Simulation summary

Within ωB97M-V//ωB97X-D3(BJ), the gas-phase ligand exchange Ru(CH2CHCH2)2(cod) + Al(CH3)3 → Ru(CH2CHCH2)(CH3)(cod) + Al(CH2CHCH2)(CH3)2 (cod: 1,5-cyclooctadiene) is found to have a Eckart tunneling factor at the highest transition state (100 °C) of 1, a Eckart tunneling factor at the highest transition state (200 °C) of 1, a Eckart tunneling factor at the highest transition state (300 °C) of 1 and a Eckart tunneling factor at the highest transition state (400 °C) of 1.
Within HSE, the Ag<sub>Zr</sub> defect in monoclinic O<sub>2</sub>Zr [P2<sub>1</sub>/c, no. 14] (charge 0, spin 1/2, about C1 symmetry, nucleus: O with 3 Zr at 2.08 to 2.18 Å, 2.7 Å from the atom with the most spin) (remark: a lower, rearranged state exists) is found to have a principal ¹⁷O hyperfine value (smallest in size) of -0.03 MHz, a principal ¹⁷O hyperfine value (middle in size) of 0.28 MHz, a principal ¹⁷O hyperfine value (largest in size) of -12.6 MHz and a core-polarization part of the isotropic ¹⁷O hyperfine coupling of 3.38 MHz.
AlCpCl adsorbed on Al/Cu-terminated η2-CuAl(001) (axes b < c < a) was studied in RPBE//rev-vdW-DF2 (remark: the same calculation in rev-vdW-DF2 missed its lab check), where its formation energy (against Al(s), CH4(g), HCl(g) and H2(g)) equals 4.99 eV.
Within r²SCAN, a Ga atom (bonded to 4 O; 3.17 Å from the defect) at interstitial H (charge -1; as H on metal; nearest metals In at 2.0 Å, In at 2.0 Å, Zn at 2.6 Å, Zn at 3.0 Å and Ga at 3.2 Å) in amorphous phase of In-Ga-Zn-O with 5:1:3 cation stoichiometry (remark: such values missed their lab check; a learned potential made the glass; usually not the lowest form at this charge) is found to have a quadrupole coupling C_Q of ⁷¹Ga of 22.9 MHz and a field-gradient asymmetry η of 0.53.